Relaxed structures from a DFT study of interstitial Ta in B4C (Cm)

They can include metastable forms and reference structures, such as a clean host or a free molecule. Learned potentials proposed many of the starting structures, and made any amorphous part.

A periodic cell (B96C24Ta, charge -1), relaxed in r2SCAN with forces of up to 0.44 eV/Å left:
121
Lattice="-4.8622 0 8.8409 -8.7521 -5.594 -0.0004 8.7521 -5.594 0.0004" pbc="T T T"
B -4.374 -8.374 0.03
C -2.646 -8.386 0.008
C -7.041 -5.591 0.013
B -4.363 -2.807 0.009
B -0.019 -0.004 0.042
B 0.92 -7.044 0.429
B -3.504 -4.237 0.549
B 0.855 -4.158 0.486
B 0.848 -9.751 0.561
B 5.261 -6.971 0.553
B -3.506 -6.947 0.557
B 5.246 -4.231 0.551
B 0.852 -1.441 0.56
B -1.997 -7.521 1.345
B -0.559 -6.569 1.276
B 2.411 -6.511 1.266
B -0.593 -4.71 1.334
B 2.378 -4.684 1.278
B -2.006 -9.306 1.379
B 3.816 -7.491 1.416
B -6.393 -6.493 1.385
B -6.407 -4.68 1.382
B -4.96 -3.709 1.444
B -2 -3.702 1.358
B 3.795 -3.697 1.434
B -1.992 -1.909 1.374
B -0.59 -10.284 1.468
B -4.953 -7.47 1.458
B -0.584 -0.911 1.473
B 1.02 -7.087 2.136
B 0.944 -4.161 2.187
B 0.882 -9.734 2.334
B -3.431 -6.968 2.3
B 5.315 -6.975 2.287
B -3.439 -4.219 2.295
B 5.304 -4.222 2.293
B 0.913 -1.435 2.322
B -0.114 -5.796 2.656
B 1.895 -5.657 2.655
B -2.571 -8.41 2.831
B -6.953 -5.582 2.817
B -2.582 -2.787 2.836
B -4.369 -8.384 2.914
B -8.75 -5.591 2.944
B -4.376 -2.791 2.9
C 0.941 -8.334 3.107
C -3.289 -5.595 3.121
C 5.471 -5.604 3.117
C 0.988 -2.821 3.133
B -4.622 -5.577 3.624
B 4.133 -5.585 3.571
B -0.425 -7.885 3.679
B -0.391 -3.142 3.749
C -1.703 -8.505 4.147
C -0.682 -6.321 4.071
C -5.981 -5.566 4.093
C 2.805 -5.604 4.07
C -1.724 -2.701 4.152
C -5.084 -8.362 4.404
B 1.861 -8.356 4.405
C -9.457 -5.592 4.436
B -2.308 -5.618 4.386
Ta 0.765 -4.81 4.371
C -5.108 -2.779 4.384
B -6.829 -8.325 4.453
B -11.198 -5.595 4.463
B -5.965 -4.195 4.934
B -1.57 -9.795 4.957
B -1.71 -7.185 4.993
B 2.822 -6.969 4.952
B -5.92 -6.917 4.962
B 2.902 -4.198 4.995
B -1.528 -4.035 5.014
B -1.575 -1.399 4.973
B -4.432 -3.684 5.739
B -4.394 -9.263 5.797
B -4.421 -7.454 5.788
B -8.812 -6.474 5.798
B -0.067 -6.437 5.809
B -8.814 -4.684 5.789
B -2.979 -4.676 5.817
B -4.425 -1.885 5.779
B -2.998 -10.273 5.89
B 1.364 -7.453 5.893
B -7.356 -7.402 5.898
B -3.028 -6.462 5.87
B -7.403 -3.68 5.861
B -3.012 -0.886 5.897
B 1.409 -3.574 6.044
B -0.132 -4.557 6.138
B -1.489 -9.76 6.717
B -10.251 -6.989 6.728
B -1.475 -7.014 6.697
B -5.852 -6.927 6.698
B 2.889 -6.948 6.707
B -5.871 -4.191 6.671
B -5.802 -9.774 6.757
B -1.597 -4.121 6.799
B -4.944 -8.367 7.225
B -9.373 -5.58 7.244
B -4.993 -2.785 7.206
B -2.436 -5.597 7.336
B -0.703 -5.57 7.338
B -6.782 -2.788 7.337
B -6.739 -8.345 7.394
B -11.174 -5.578 7.367
C -1.325 -8.38 7.531
C -5.745 -5.556 7.479
C 3.003 -5.573 7.549
C -1.381 -2.728 7.597
B -2.668 -8.422 7.976
B -7.079 -5.571 7.987
B 1.653 -5.594 8.024
B -2.721 -2.784 8.033
C -4.002 -8.426 8.486
C -8.406 -5.593 8.526
C -4.071 -2.785 8.503
C 0.321 -5.607 8.558
B -4.862 -5.588 8.769
C -3.152 -5.606 8.756
C -7.5 -2.796 8.837

A periodic cell (B96C24Ta, charge -1), relaxed in r2SCAN with forces of up to 0.82 eV/Å left:
121
Lattice="-4.8622 0 8.8409 -8.7521 -5.594 -0.0004 8.7521 -5.594 0.0004" pbc="T T T"
C 1.693 -5.7 0.007
B -4.376 -2.794 0.012
B 0.788 -1.422 0.425
B 0.845 -9.727 0.499
B 0.826 -7.084 0.533
B 5.257 -6.963 0.532
B -3.497 -4.224 0.532
B 0.708 -4.2 0.506
B -3.428 -6.908 0.564
B 5.332 -4.277 0.556
Ta 2.48 -2.78 1.015
B -1.94 -9.275 1.338
B -2.002 -3.703 1.34
B -1.993 -1.907 1.323
B -0.579 -10.264 1.421
B -1.942 -7.512 1.352
B 2.316 -6.635 1.377
B -6.319 -6.224 1.357
B 2.406 -4.954 1.395
B -6.426 -4.556 1.37
B -0.588 -0.898 1.401
B 3.816 -7.496 1.459
B -0.588 -6.54 1.454
B -0.621 -4.73 1.462
B -4.937 -3.681 1.458
B -4.815 -6.922 1.706
B 3.926 -4.247 1.693
B -7.801 -6.968 2.229
B -3.268 -9.902 2.304
B 0.884 -9.731 2.274
B 0.877 -7.06 2.301
B 5.348 -6.957 2.288
B -3.253 -6.868 2.308
B -3.412 -4.221 2.293
B 0.935 -4.231 2.252
B -4.434 -8.383 2.84
B -2.557 -8.39 2.79
B -7.007 -5.52 2.832
B -2.533 -2.791 2.795
B 1.741 -5.668 2.851
B -8.761 -5.57 2.9
B -0.025 -5.618 2.937
B -4.327 -2.79 2.917
C 1.148 -2.793 3.036
C 1.031 -8.403 3.134
B -4.677 -5.823 3.098
C -3.203 -5.55 3.144
C 5.554 -5.627 3.132
B 4.081 -5.366 3.102
B -0.21 -2.792 3.508
B -0.306 -8.378 3.609
C -5.928 -5.588 3.991
C 2.831 -5.586 4
C -1.644 -8.369 4.112
C -1.539 -2.785 4.077
B -6.786 -8.382 4.413
C -5.061 -8.379 4.384
C -9.455 -5.579 4.406
C -0.718 -5.577 4.435
B -6.787 -2.793 4.407
C -5.061 -2.785 4.376
B -2.441 -5.545 4.465
B -2.433 -0.027 4.452
B -5.922 -6.919 4.896
B 2.865 -6.917 4.893
B -5.895 -4.257 4.882
B 2.836 -4.25 4.895
B -1.565 -9.745 4.955
B -1.58 -7.006 4.975
B -1.538 -4.129 4.974
B -1.525 -1.431 4.967
B -4.423 -9.285 5.744
B -4.428 -7.472 5.75
B -4.437 -3.678 5.735
B -4.417 -1.887 5.747
B -7.373 -7.463 5.822
B 1.392 -7.465 5.822
B -8.789 -6.471 5.77
B -0.05 -6.49 5.784
B -8.791 -4.674 5.756
B -0.035 -4.687 5.786
B -7.356 -3.704 5.822
B 1.382 -3.699 5.828
B -3.001 -10.277 5.85
B -3.013 -6.465 5.884
B -3.009 -4.627 5.882
B -2.989 -0.915 5.873
B -1.483 -9.752 6.695
B -10.215 -6.993 6.721
B -5.87 -6.958 6.662
B -1.484 -7.006 6.712
B 2.891 -6.952 6.658
B -5.858 -4.223 6.654
B 2.89 -4.214 6.655
B -1.461 -4.139 6.746
B -5.004 -8.385 7.177
B -9.35 -5.569 7.215
B -0.599 -5.591 7.24
B -5.012 -2.789 7.166
B -6.79 -8.386 7.292
B -11.158 -5.572 7.317
B -6.787 -2.79 7.292
B -2.412 -5.595 7.384
C -1.374 -8.38 7.54
C -5.732 -5.596 7.5
C 3.018 -5.579 7.487
C -1.312 -2.714 7.578
B -2.674 -3.302 7.839
B -2.729 -8.397 7.989
B -7.066 -5.578 8.003
B 1.694 -5.595 8.011
C -4.069 -2.879 8.425
C -4.078 -8.395 8.472
C -8.4 -5.564 8.501
C 0.36 -5.62 8.508
B -4.879 -11.16 8.81
B -9.108 -8.395 8.795
C -7.518 -8.392 8.812
B -4.886 -5.644 8.838
C -11.906 -5.525 8.784
C -7.507 -2.796 8.802

A periodic cell (B96C24Ta, net moment 1 μB), relaxed in r2SCAN with forces of up to 0.64 eV/Å left:
121
Lattice="-4.8622 0 8.8409 -8.7521 -5.594 -0.0004 8.7521 -5.594 0.0004" pbc="T T T"
B -3.558 -4.215 0.417
B 0.881 -9.744 0.52
B -3.617 -7.005 0.491
B 5.223 -6.921 0.49
B 5.216 -4.278 0.515
B 0.939 -4.077 0.547
B 0.883 -1.411 0.515
B 0.874 -7.059 0.562
Ta -1.784 -5.587 0.864
B -6.372 -6.486 1.321
B 2.421 -6.468 1.319
B -6.364 -4.694 1.307
B 2.431 -4.709 1.326
B -0.555 -10.283 1.447
B -2.053 -9.428 1.371
B -1.997 -7.741 1.398
B -4.979 -7.507 1.43
B 3.795 -7.466 1.401
B -4.951 -3.698 1.387
B 3.794 -3.731 1.429
B -1.955 -3.435 1.366
B -2.044 -1.752 1.353
B -0.556 -0.875 1.444
B -0.443 -4.125 1.703
B -0.482 -7.062 1.762
B -3.416 -4.172 2.216
B 0.977 -9.744 2.276
B 1.108 -7.104 2.288
B -7.784 -7.005 2.277
B -3.446 -7.021 2.253
B 5.263 -6.93 2.26
B 5.255 -4.258 2.284
B 1.118 -4.053 2.291
B -6.904 -5.58 2.778
B -0.076 -5.589 2.828
B 1.816 -5.581 2.768
B -2.625 -2.722 2.822
B -2.638 -8.459 2.851
B -4.401 -8.411 2.917
B -8.698 -5.576 2.903
B -4.383 -2.773 2.885
C -3.226 -5.586 3.016
C 1.17 -8.417 3.124
B -0.308 -8.152 3.129
C 5.405 -5.601 3.12
B -0.297 -3.014 3.111
C 1.173 -2.739 3.128
B -4.584 -5.571 3.499
B 4.069 -5.584 3.603
C -1.558 -8.385 4.007
C -1.551 -2.784 3.985
C -5.914 -5.573 4.061
C 2.727 -5.563 4.091
B -2.41 -11.18 4.394
C -5.095 -8.369 4.413
B -6.816 -8.331 4.448
C -9.437 -5.573 4.362
B -2.408 -5.58 4.395
C -0.687 -5.575 4.371
B -6.808 -2.813 4.435
C -5.079 -2.777 4.388
B -1.519 -9.711 4.888
B -1.544 -7.042 4.888
B -5.898 -6.925 4.942
B 2.81 -6.939 4.939
B -5.905 -4.217 4.945
B -1.547 -4.117 4.884
B -1.518 -1.454 4.871
B 2.793 -4.201 4.956
B -8.816 -6.46 5.721
B -0.045 -6.48 5.73
B -8.8 -4.67 5.733
B -0.051 -4.668 5.735
B -4.415 -1.87 5.738
B -2.985 -10.261 5.811
B -4.423 -9.283 5.767
B -4.401 -7.483 5.756
B 1.375 -7.469 5.837
B -2.991 -6.488 5.813
B -2.996 -4.659 5.805
B -4.411 -3.666 5.751
B -2.979 -0.904 5.81
B -7.376 -7.406 5.882
B -7.369 -3.695 5.854
B 1.362 -3.661 5.872
B -1.484 -7.004 6.644
B -1.49 -4.154 6.646
B -1.48 -1.421 6.644
B -1.49 -9.742 6.652
B -5.819 -6.938 6.703
B 2.896 -6.945 6.678
B -5.848 -4.175 6.689
B 2.896 -4.207 6.693
B -4.973 -8.383 7.221
B -9.398 -5.582 7.156
B -0.623 -5.58 7.163
B -4.972 -2.761 7.197
B -11.168 -5.58 7.283
B -2.406 -5.577 7.273
B -6.776 -2.765 7.304
B -6.779 -8.4 7.362
C -1.36 -8.371 7.479
C 3.008 -5.575 7.524
C -5.696 -5.519 7.523
C -1.347 -2.793 7.485
B -7.114 -6.012 7.606
B -2.689 -8.374 7.996
B 1.654 -5.596 7.971
B -2.686 -2.765 7.974
C -8.416 -5.67 8.404
C -4.026 -8.39 8.498
C 0.304 -5.591 8.459
C -4.019 -2.746 8.48
B -4.697 -5.547 8.709
B -4.86 -11.172 8.838
C -7.53 -8.473 8.83
B -0.493 -8.358 8.795
C -11.883 -5.58 8.788
C -3.137 -5.566 8.782
B -0.505 -2.844 8.82
C -7.513 -2.731 8.778

A periodic cell (B96C24Ta, net moment 1 μB), relaxed in r2SCAN with forces of up to 0.56 eV/Å left:
121
Lattice="-4.8622 0 8.8409 -8.7521 -5.594 -0.0004 8.7521 -5.594 0.0004" pbc="T T T"
B 0 -5.586 0.009
B 4.395 -2.815 0.016
B 0.939 -9.708 0.457
B -3.497 -6.961 0.515
B 0.875 -7.012 0.53
B 5.217 -6.956 0.494
B -3.485 -4.248 0.481
B 5.266 -4.245 0.539
B 0.876 -4.149 0.541
B 0.959 -1.434 0.484
B -6.274 -4.681 1.239
B -2 -1.951 1.25
B -0.473 -0.952 1.212
B -1.977 -7.491 1.34
B -6.318 -6.499 1.333
B 2.365 -6.486 1.349
B -1.992 -3.735 1.337
B -0.479 -10.255 1.383
B -1.96 -9.289 1.357
B -4.922 -7.496 1.431
B 3.774 -7.501 1.396
B -0.565 -6.494 1.439
B -0.563 -4.683 1.438
B 2.381 -4.685 1.356
B -4.909 -3.712 1.373
B 3.812 -3.709 1.444
B 1.175 -9.616 2.155
B 5.25 -7.012 2.24
B -3.442 -4.251 2.238
B -7.768 -6.993 2.296
B -3.417 -6.976 2.267
B 0.933 -6.998 2.296
B 5.32 -4.206 2.287
B 0.936 -4.147 2.295
B -6.758 -5.533 2.715
B -2.525 -8.378 2.807
B 1.81 -5.579 2.793
B -2.591 -2.862 2.78
B -4.341 -8.39 2.911
B 0.013 -5.582 2.909
B -8.375 -5.236 2.918
B -4.383 -2.822 2.884
C 1.061 -8.343 3.075
C -3.29 -5.6 3.082
C 5.37 -5.626 3.089
C 1.069 -2.793 3.115
Ta -1.355 -0.751 3.171
B -4.605 -5.595 3.615
B 4.061 -5.633 3.642
B -0.245 -8.802 3.703
B -0.251 -2.519 3.754
C -1.641 -8.339 4.109
C -5.945 -5.571 4.097
C 2.727 -5.589 4.111
C -1.708 -2.827 4.104
C -9.033 -4.731 4.217
C -5.075 -8.383 4.402
B 1.919 -8.383 4.411
B -2.445 -5.586 4.429
C -0.709 -5.588 4.397
C -5.093 -2.796 4.406
B 1.954 -2.801 4.405
B 5.984 -5.655 4.636
B -1.685 -9.741 4.883
B -1.58 -7.017 4.929
B -5.962 -6.946 4.942
B -1.581 -4.169 4.945
B 2.783 -6.96 4.963
B -5.945 -4.212 4.958
B 2.811 -4.224 4.955
B -1.836 -1.554 5.12
B -8.91 -6.614 5.689
B -4.451 -9.258 5.793
B -7.421 -7.512 5.836
B -4.453 -7.471 5.765
B -0.073 -6.494 5.759
B -8.736 -4.708 5.761
B -0.062 -4.697 5.757
B -4.441 -3.688 5.785
B -4.495 -1.905 5.831
B -3.058 -10.25 5.924
B 1.345 -7.48 5.863
B -3.02 -6.491 5.861
B -3.017 -4.68 5.869
B -7.37 -3.686 5.922
B 1.364 -3.711 5.854
B -3.143 -0.934 6.039
B -1.493 -9.778 6.671
B -1.498 -7.016 6.683
B 2.849 -6.964 6.715
B -5.898 -6.95 6.691
B -5.864 -4.211 6.709
B -1.493 -4.178 6.7
B 2.875 -4.201 6.696
B -1.536 -1.469 6.747
B -5.016 -8.361 7.214
B -9.371 -5.617 7.151
B -0.623 -5.595 7.206
B -5.012 -2.796 7.241
B -6.8 -8.387 7.328
B -11.154 -5.598 7.344
B -2.416 -5.595 7.335
B -6.785 -2.788 7.334
C -1.345 -8.402 7.499
C -5.732 -5.583 7.527
C 3.03 -5.575 7.517
C -1.343 -2.835 7.56
B -2.695 -8.353 7.935
B -7.084 -5.61 7.96
B 1.68 -5.574 7.973
B -2.691 -2.835 7.992
C -4.028 -8.345 8.464
C -8.427 -5.613 8.46
C 0.342 -5.594 8.493
C -4.029 -2.805 8.495
B -4.783 -11.157 8.779
C -7.5 -8.393 8.822
B -0.483 -8.397 8.805
C -11.81 -5.571 8.795
C -3.13 -5.581 8.824
C -7.509 -2.799 8.794

A periodic cell (B96C24Ta, charge -1, net moment 2 μB), relaxed in r2SCAN with forces of up to 0.33 eV/Å left:
121
Lattice="-4.8622 0 8.8409 -8.7521 -5.594 -0.0004 8.7521 -5.594 0.0004" pbc="T T T"
B 0.003 -5.588 0.011
B 4.394 -2.815 0.01
B 0.922 -9.722 0.468
B -3.498 -6.963 0.51
B 0.881 -7.013 0.534
B 5.225 -6.972 0.484
B -3.493 -4.256 0.475
B 0.882 -4.151 0.542
B 5.268 -4.244 0.531
B 0.948 -1.438 0.492
B -6.275 -4.687 1.24
B -1.998 -1.957 1.229
B -0.537 -1.002 1.192
B -1.974 -7.49 1.334
B -6.336 -6.51 1.332
B -1.992 -3.735 1.324
B -0.486 -10.28 1.412
B -1.957 -9.288 1.354
B -4.926 -7.495 1.426
B 3.783 -7.506 1.394
B -0.559 -6.492 1.44
B 2.377 -6.487 1.351
B -0.558 -4.683 1.437
B 2.388 -4.687 1.358
B -4.911 -3.717 1.372
B 3.814 -3.706 1.439
B 1.19 -9.61 2.161
B 5.273 -7.017 2.221
B -3.438 -4.247 2.236
B -7.799 -6.987 2.3
B -3.418 -6.976 2.26
B 0.944 -6.992 2.298
B 5.321 -4.204 2.269
B 0.944 -4.147 2.3
B -6.748 -5.526 2.713
B -2.524 -8.377 2.797
B 1.835 -5.578 2.8
B -2.574 -2.85 2.767
B -4.34 -8.39 2.903
B 0.026 -5.58 2.908
B -8.349 -5.209 2.949
B -4.373 -2.819 2.88
C 5.369 -5.625 3.017
C 1.068 -8.334 3.08
C -3.286 -5.6 3.077
C 1.076 -2.794 3.11
Ta -1.31 -0.675 3.221
B -4.601 -5.592 3.61
B -0.236 -8.797 3.717
B 4.144 -5.631 3.748
B -0.221 -2.446 3.773
C -1.647 -8.346 4.102
C -5.936 -5.57 4.1
C 2.756 -5.592 4.115
C -1.688 -2.812 4.095
C -9.02 -4.702 4.258
C -5.072 -8.381 4.402
B 1.927 -8.38 4.415
B -2.44 -5.583 4.425
C -0.704 -5.588 4.394
C -5.089 -2.793 4.41
B 1.957 -2.801 4.399
B 5.897 -5.66 4.609
B -1.716 -9.762 4.87
B -1.582 -7.022 4.926
B -5.962 -6.946 4.94
B -1.572 -4.159 4.935
B 2.78 -6.954 4.972
B -5.939 -4.211 4.96
B 2.811 -4.226 4.957
B -1.867 -1.546 5.108
B -8.925 -6.612 5.671
B -4.454 -9.249 5.8
B -7.429 -7.512 5.833
B -4.455 -7.467 5.768
B -0.074 -6.499 5.758
B -8.726 -4.703 5.788
B -0.059 -4.698 5.754
B -4.438 -3.688 5.788
B -4.504 -1.911 5.845
B -3.07 -10.245 5.921
B 1.345 -7.486 5.866
B -3.019 -6.487 5.858
B -3.01 -4.675 5.863
B -7.361 -3.691 5.933
B 1.367 -3.711 5.852
B -3.165 -0.938 6.033
B -1.511 -9.782 6.667
B -1.501 -7.018 6.68
B 2.844 -6.967 6.725
B -5.905 -6.948 6.69
B -5.858 -4.213 6.712
B -1.489 -4.178 6.694
B 2.875 -4.199 6.696
B -1.552 -1.469 6.737
B -9.386 -5.62 7.148
B -5.021 -8.358 7.217
B -0.621 -5.598 7.202
B -5.014 -2.801 7.249
B -6.802 -8.387 7.324
B -11.175 -5.603 7.341
B -2.413 -5.594 7.33
B -6.785 -2.796 7.338
C -1.359 -8.403 7.497
C -5.735 -5.583 7.532
C 3.028 -5.568 7.516
C -1.342 -2.837 7.555
B -2.707 -8.371 7.942
B -7.095 -5.609 7.945
B 1.685 -5.591 7.99
B -2.689 -2.823 7.992
C -4.037 -8.352 8.472
C -8.435 -5.622 8.454
C 0.34 -5.601 8.488
C -4.025 -2.809 8.495
C -7.498 -8.391 8.817
B -13.553 -5.582 8.791
C -11.83 -5.575 8.794
C -3.125 -5.583 8.823
B -9.242 -2.814 8.8
C -7.527 -2.831 8.781

A periodic cell (B96C24Ta, charge -4, net moment 1 μB), relaxed in HSE06 with forces of up to 0.44 eV/Å left:
121
Lattice="-4.8622 0 8.8409 -8.7521 -5.594 -0.0004 8.7521 -5.594 0.0004" pbc="T T T"
B 0 -5.576 0.018
B 4.398 -2.829 0.007
B 0.889 -9.727 0.485
B -3.509 -6.966 0.506
B 0.868 -7.009 0.538
B 5.106 -6.968 0.503
B -3.509 -4.259 0.485
B 5.29 -4.269 0.523
B 0.883 -4.138 0.546
B 0.779 -1.399 0.57
B -0.94 -0.792 0.874
B -2.096 -1.946 1.202
B -1.996 -7.474 1.337
B -6.376 -6.502 1.314
B -6.284 -4.688 1.25
B -2.018 -3.729 1.328
B -0.518 -10.271 1.411
B -1.96 -9.254 1.358
B -4.951 -7.5 1.409
B 3.74 -7.538 1.41
B -0.568 -6.476 1.448
B 2.353 -6.499 1.36
B -0.559 -4.668 1.446
B 2.389 -4.696 1.352
B -4.932 -3.734 1.382
B 3.823 -3.71 1.429
B 1.195 -9.638 2.18
B 5.236 -7.019 2.222
B -3.446 -4.242 2.245
B -3.433 -9.788 2.263
B -3.437 -6.97 2.257
B 0.931 -6.994 2.307
B 0.971 -4.139 2.302
B -7.738 -6.957 2.385
B -6.704 -5.534 2.712
B -2.536 -8.363 2.801
B 1.84 -5.581 2.805
B -2.589 -2.844 2.782
B -4.35 -8.384 2.897
B 0.03 -5.572 2.917
B -4.386 -2.827 2.897
C 5.35 -5.615 2.996
B -8.322 -5.279 2.971
C 1.057 -8.341 3.086
C -3.276 -5.598 3.082
C 1.129 -2.791 3.118
Ta -1.306 -0.681 3.051
B -0.266 -2.455 3.528
B -4.599 -5.576 3.592
B -0.255 -8.832 3.717
B 4.172 -5.631 3.78
C -1.654 -8.335 4.103
C -5.914 -5.566 4.123
C 2.767 -5.591 4.118
C -1.648 -2.846 4.082
C -8.993 -4.707 4.225
C -5.074 -8.369 4.405
B 1.917 -8.384 4.425
B -2.428 -5.584 4.436
C -0.697 -5.585 4.41
C -5.096 -2.805 4.422
B 1.947 -2.799 4.427
B 5.965 -5.658 4.549
B -1.677 -9.78 4.843
B -1.573 -7.02 4.936
B -5.95 -6.944 4.948
B -1.562 -4.16 4.947
B 2.784 -6.958 4.979
B -5.932 -4.208 4.973
B 2.82 -4.211 4.954
B -1.732 -1.525 5.06
B -4.446 -9.25 5.788
B -4.441 -7.468 5.77
B -8.896 -6.606 5.765
B -0.058 -6.496 5.768
B -8.722 -4.738 5.784
B -0.044 -4.697 5.768
B -4.431 -3.689 5.807
B -4.487 -1.917 5.833
B -3.05 -10.265 5.896
B -7.415 -7.498 5.858
B 1.356 -7.488 5.871
B -3 -6.484 5.867
B -2.993 -4.684 5.878
B -7.362 -3.698 5.939
B 1.377 -3.698 5.857
B -3.117 -0.964 5.974
B -1.502 -9.796 6.647
B -1.48 -7.016 6.69
B -5.889 -6.95 6.693
B 2.863 -6.936 6.724
B -5.855 -4.198 6.724
B -1.474 -4.192 6.71
B 2.875 -4.193 6.668
B -1.536 -1.477 6.731
B -5.011 -8.36 7.208
B -9.386 -5.632 7.158
B -0.542 -5.601 7.228
B -6.79 -8.391 7.319
B -11.187 -5.619 7.327
B -2.383 -5.6 7.341
B -6.793 -2.779 7.345
B -5.007 -2.782 7.255
C 3.05 -5.513 7.423
C -1.375 -8.412 7.49
C -5.74 -5.577 7.538
C -1.366 -2.853 7.568
B -2.719 -8.405 7.948
B -7.118 -5.595 7.911
B -2.704 -2.729 8.028
B 1.963 -5.845 8.406
C -4.046 -8.347 8.481
C -8.44 -5.62 8.466
C 0.422 -5.642 8.512
C -4.05 -2.769 8.534
B -4.774 -11.127 8.681
C -7.5 -8.389 8.816
B -0.527 -8.423 8.811
C -11.828 -5.595 8.797
C -3.128 -5.582 8.829
C -7.57 -2.854 8.789

A periodic cell (B96C24Ta, charge -1, net moment 2 μB), relaxed in HSE06 with forces of up to 0.36 eV/Å left:
121
Lattice="-4.8622 0 8.8409 -8.7521 -5.594 -0.0004 8.7521 -5.594 0.0004" pbc="T T T"
B 0.005 -5.587 0.009
B 4.396 -2.815 0.013
B 0.926 -9.724 0.467
B -3.496 -6.964 0.511
B 0.881 -7.013 0.531
B 5.227 -6.972 0.487
B -3.493 -4.253 0.476
B 0.883 -4.152 0.54
B 5.269 -4.244 0.533
B 0.947 -1.438 0.489
B -6.276 -4.688 1.236
B -2 -1.953 1.233
B -0.535 -0.998 1.192
B -1.977 -7.492 1.335
B -6.337 -6.507 1.33
B 2.374 -6.486 1.348
B -1.994 -3.731 1.323
B -0.483 -10.282 1.415
B -1.959 -9.289 1.354
B -4.924 -7.494 1.427
B 3.786 -7.504 1.396
B -0.559 -6.489 1.437
B -0.556 -4.682 1.435
B 2.385 -4.688 1.355
B -4.909 -3.714 1.374
B 3.816 -3.704 1.44
B 1.191 -9.614 2.162
B 5.276 -7.014 2.225
B -3.435 -4.242 2.236
B -7.8 -6.986 2.298
B -3.416 -6.976 2.263
B 0.943 -6.991 2.293
B 5.322 -4.204 2.273
B 0.946 -4.147 2.296
B -6.747 -5.525 2.712
B -2.522 -8.379 2.799
B 1.832 -5.578 2.797
B -2.572 -2.844 2.767
B -4.339 -8.39 2.907
B 0.025 -5.579 2.907
B -8.35 -5.214 2.948
B -4.37 -2.817 2.884
C 5.372 -5.624 3.027
C 1.066 -8.333 3.077
C -3.283 -5.597 3.076
C 1.075 -2.792 3.107
Ta -1.309 -0.681 3.23
B -4.598 -5.592 3.612
B -0.229 -8.816 3.717
B 4.138 -5.631 3.74
B -0.213 -2.446 3.778
C -1.637 -8.353 4.103
C -5.937 -5.571 4.1
C 2.752 -5.592 4.113
C -1.679 -2.804 4.091
C -9.022 -4.719 4.259
C -5.078 -8.381 4.406
B 1.923 -8.382 4.415
B -2.437 -5.583 4.425
C -0.707 -5.587 4.396
C -5.097 -2.795 4.411
B 1.955 -2.802 4.4
B 5.903 -5.666 4.612
B -1.714 -9.771 4.871
B -1.581 -7.022 4.926
B -5.963 -6.949 4.94
B -1.571 -4.155 4.933
B 2.779 -6.956 4.971
B -5.942 -4.211 4.96
B 2.811 -4.225 4.957
B -1.866 -1.545 5.108
B -8.933 -6.606 5.672
B -4.457 -9.249 5.798
B -7.431 -7.51 5.833
B -4.458 -7.468 5.767
B -0.078 -6.496 5.758
B -8.729 -4.702 5.792
B -0.063 -4.699 5.754
B -4.443 -3.687 5.785
B -4.508 -1.913 5.839
B -3.07 -10.248 5.924
B 1.346 -7.483 5.867
B -3.018 -6.486 5.856
B -3.009 -4.674 5.861
B -7.363 -3.687 5.932
B 1.367 -3.709 5.851
B -3.165 -0.938 6.038
B -1.512 -9.782 6.672
B -1.502 -7.017 6.679
B 2.846 -6.966 6.723
B -5.906 -6.949 6.689
B -5.861 -4.211 6.711
B -1.489 -4.177 6.693
B 2.874 -4.199 6.694
B -1.556 -1.469 6.739
B -9.386 -5.622 7.149
B -5.022 -8.358 7.216
B -0.622 -5.596 7.203
B -5.014 -2.798 7.246
B -6.804 -8.386 7.323
B -11.172 -5.6 7.343
B -2.414 -5.593 7.329
B -6.785 -2.794 7.338
C -1.355 -8.401 7.497
C -5.734 -5.583 7.53
C 3.033 -5.567 7.514
C -1.339 -2.836 7.555
B -2.707 -8.371 7.937
B -7.097 -5.607 7.941
B 1.688 -5.591 7.989
B -2.689 -2.824 7.989
C -4.038 -8.354 8.47
C -8.436 -5.621 8.455
C 0.342 -5.601 8.489
C -4.027 -2.809 8.492
C -7.5 -8.393 8.822
B -13.55 -5.584 8.79
C -11.833 -5.578 8.796
C -3.128 -5.584 8.825
B -9.24 -2.813 8.802
C -7.528 -2.827 8.786
